Calculated properties

Ce₂MgN₂Se₂ (No. 12) by DFT-r2SCAN -> Mg–N nearest-neighbor distance 2.08 Å, Ce–N nearest-neighbor distance 2.23 Å, Mg–Se nearest-neighbor distance 2.79 Å
NdPdCd₂ (No. 63) by DFT-r2SCAN -> Pd–Cd nearest-neighbor distance 2.83 Å, Nd–Pd nearest-neighbor distance 2.89 Å
Mn₂FePt₈ (No. 12) by DFT-r2SCAN -> Mn–Pt nearest-neighbor distance 2.69 Å, Fe–Pt nearest-neighbor distance 2.71 Å, Pt–Pt nearest-neighbor distance 2.72 Å
TaPd6Au5 (Cmmm) by DFT-r2SCAN -> Ta–Pd nearest-neighbor distance 2.73 Å, Pd–Au nearest-neighbor distance 2.74 Å
Pd₃Cu₃In₂ (No. 47) by DFT-r2SCAN -> Cu–Cu nearest-neighbor distance 2.72 Å, Pd–Cu nearest-neighbor distance 2.73 Å, Pd–In nearest-neighbor distance 2.74 Å
RbPu₂Br₇ (No. 65) by r2SCAN+rVV10 -> Pu–Br nearest-neighbor distance 2.84 Å, Rb–Br nearest-neighbor distance 3.86 Å
BiSc2O2 (I4/mmm) by DFT-r2SCAN -> Sc–O nearest-neighbor distance 2.08 Å, Bi–Sc nearest-neighbor distance 3.41 Å
neptunium monobismuthide (No. 225) by r2SCAN+rVV10 -> Np–Bi nearest-neighbor distance 3.22 Å
C₁₄H₁₃Cl₂NO₃ (No. 2) by r2SCAN+rVV10 -> H–O nearest-neighbor distance 1.03 Å, C–H nearest-neighbor distance 1.08 Å, C–O nearest-neighbor distance 1.26 Å, C–N nearest-neighbor distance 1.29 Å, C–C nearest-neighbor distance 1.38 Å, O–N nearest-neighbor distance 1.40 Å
LaPd₂Al₂ (No. 139) by DFT-r2SCAN -> Pd–Al nearest-neighbor distance 2.53 Å, La–Pd nearest-neighbor distance 3.29 Å
RaSrEuSbO6 (C2/c) by DFT-r2SCAN -> Sb–O nearest-neighbor distance 1.99 Å, Eu–O nearest-neighbor distance 2.27 Å, Sr–O nearest-neighbor distance 2.64 Å, Ra–O nearest-neighbor distance 2.89 Å
C₁₇H₁₆ClCuN₃O₂ (No. 4) by r2SCAN+rVV10 -> N–H nearest-neighbor distance 1.02 Å, H–C nearest-neighbor distance 1.08 Å, C–O nearest-neighbor distance 1.23 Å, N–C nearest-neighbor distance 1.34 Å, C–C nearest-neighbor distance 1.37 Å, Cu–O nearest-neighbor distance 1.94 Å
Rb₄HgS₃ (No. 9) by r2SCAN+rVV10 -> Hg–S nearest-neighbor distance 2.49 Å, Rb–S nearest-neighbor distance 3.09 Å
Rb4La3AcTe8 (R-3m) by r2SCAN+rVV10 -> La–Te nearest-neighbor distance 3.25 Å, Ac–Te nearest-neighbor distance 3.32 Å, Rb–Te nearest-neighbor distance 3.62 Å
CaAgO2 (C2/m) by DFT-r2SCAN -> Ag–O nearest-neighbor distance 2.08 Å, Ca–O nearest-neighbor distance 2.35 Å
Ti₄Fe₂As₃ (No. 38) by DFT-r2SCAN -> Fe–As nearest-neighbor distance 2.40 Å, Ti–As nearest-neighbor distance 2.48 Å
Ta₄SiP (No. 124) by DFT-r2SCAN -> P–P nearest-neighbor distance 2.56 Å, Si–Si nearest-neighbor distance 2.56 Å, Ta–P nearest-neighbor distance 2.57 Å
La₂Ni₉Ga (No. 65) by DFT-r2SCAN -> Ni–Ni nearest-neighbor distance 2.44 Å, Ni–Ga nearest-neighbor distance 2.47 Å, La–Ni nearest-neighbor distance 2.83 Å
Ca3Ag3Ga (C2/m) by DFT-r2SCAN -> Ag–Ga nearest-neighbor distance 2.58 Å, Ag–Ag nearest-neighbor distance 2.78 Å, Ca–Ag nearest-neighbor distance 3.14 Å
CsH3P2O7·H2O (P-1) by DFT-r2SCAN -> H–O nearest-neighbor distance 0.97 Å, P–O nearest-neighbor distance 1.49 Å, Cs–O nearest-neighbor distance 3.12 Å
K₄Y₃ThS₈ (No. 166) by r2SCAN+rVV10 -> Y–S nearest-neighbor distance 2.77 Å, Th–S nearest-neighbor distance 2.81 Å, K–S nearest-neighbor distance 3.14 Å
Ba3AuSi2 (P21/c) by DFT-r2SCAN -> Au–Si nearest-neighbor distance 2.50 Å, Si–Si nearest-neighbor distance 2.50 Å, Ba–Si nearest-neighbor distance 3.31 Å
NaPbIn2Br6 (R3) by r2SCAN+rVV10 -> In–Br nearest-neighbor distance 2.90 Å, Na–Br nearest-neighbor distance 2.92 Å, Pb–Br nearest-neighbor distance 3.00 Å
BaFe₂Al₃ (No. 63) by DFT-r2SCAN -> Fe–Al nearest-neighbor distance 2.55 Å, Ba–Al nearest-neighbor distance 3.34 Å
C12H16Cl2CuN4O8 (P-1) by r2SCAN+rVV10 -> N–H nearest-neighbor distance 1.02 Å, H–C nearest-neighbor distance 1.08 Å, N–C nearest-neighbor distance 1.34 Å, O–Cl nearest-neighbor distance 1.44 Å, N–Cu nearest-neighbor distance 1.99 Å
ZrV2Ru5B2 (P4/mbm) by DFT-r2SCAN -> Ru–B nearest-neighbor distance 2.14 Å, Zr–Ru nearest-neighbor distance 2.63 Å, V–B nearest-neighbor distance 2.65 Å
TiNb6Rh (Cmmm) by DFT-r2SCAN -> Nb–Nb nearest-neighbor distance 2.79 Å, Nb–Rh nearest-neighbor distance 2.81 Å, Ti–Nb nearest-neighbor distance 2.81 Å
ZrTiPd2 (P21/m) by DFT-r2SCAN -> Ti–Pd nearest-neighbor distance 2.71 Å, Zr–Pd nearest-neighbor distance 2.80 Å
Ba₄LaTa₃O₁₂ (No. 229) by DFT-r2SCAN -> Ta–O nearest-neighbor distance 1.93 Å, La–O nearest-neighbor distance 2.29 Å, Ba–O nearest-neighbor distance 2.99 Å
Ag2Zn3Al (C2/c) by DFT-r2SCAN -> Zn–Al nearest-neighbor distance 2.68 Å, Zn–Zn nearest-neighbor distance 2.70 Å, Ag–Al nearest-neighbor distance 2.73 Å
CsK2ZnF6 (P21/c) by DFT-r2SCAN -> Zn–F nearest-neighbor distance 1.91 Å, K–F nearest-neighbor distance 2.58 Å, Cs–F nearest-neighbor distance 2.78 Å
C₅H₈N₂O₂ (No. 62) by r2SCAN+rVV10 -> H–O nearest-neighbor distance 0.98 Å, H–N nearest-neighbor distance 1.04 Å, C–H nearest-neighbor distance 1.08 Å, C–O nearest-neighbor distance 1.26 Å, C–N nearest-neighbor distance 1.31 Å